Calculated properties

According to ωB97M-V//r2SCAN+rVV10, (1-ethyl-1,4-cyclohexadiene)(ethylbenzene)ruthenium adsorbed on a full inhibitor layer of acetic acid (bound by AcOH + OH* → C2H3O2* + H2O; 0.7 per nm²) on methylated amorphous SiO2 (a model of SiOCH), with 2.8 Si-CH3 and 1.4 OH per nm² (1.45 nm² cell) (remark: not checked against measurements; crowded by its periodic images; one patch of a glass that a learned potential made; the slab may have a lower form) has an energy change on adsorption of the intact molecule (negative if bound) of -0.90 eV. At the transition-state theory on optB88-vdW//r2SCAN+rVV10 level, bis(ethylcyclopentadienyl)ruthenium adsorbed on a full inhibitor layer of 3-hexyne (bound by hexyne + H* → C6H11*; 2.5 per nm²), less one molecule per cell, on a-HfO2 (6.7 OH/nm²) (1.19 nm² of surface per supercell) (remark: not checked against measurements; crowded by its periodic images; one patch of a glass that a learned potential made; with estimated vibrations) shows an Arrhenius activation energy of molecular desorption at 250 °C of 1.18 eV, a log10[k_des,mol (s⁻¹)] at 150 °C of 4.2, a log10[k_des,mol (s⁻¹)] at 250 °C of 6.9 and a log10[k_des,mol (s⁻¹)] at 350 °C of 8.7.